Simulation summary

At the GGA-PBE level, Rb3Mo2Cl9 in R3m shows a ΔE$_{f}$ of -1.4 eV per atom. At the r2SCAN+rVV10 level, CsKI2 in R-3m shows a ΔE$_{f}$ of -1.7 eV per atom. At the r2SCAN meta-GGA level, LiCuSc2S4 in P2/m shows a ΔE$_{f}$ of -1.7 eV per atom. At the r2SCAN meta-GGA level, K2CeF6 in P-3m1 shows a ΔE$_{f}$ of -3.6 eV per atom. According to PBE+D3, SiTe4 in R-3m has a ΔE$_{f}$ of 0.1 eV per atom. At the r2SCAN meta-GGA level, NaHfSe$_{2}$ in P-3m1 shows a ΔE$_{f}$ of -1.4 eV per atom. At the r2SCAN+rVV10 level, YCrBr in P-3m1 shows a ΔE$_{f}$ of -0.9 eV per atom. At the r2SCAN meta-GGA level, KMoF4 in P4/mbm shows a ΔE$_{f}$ of -2.7 eV per atom.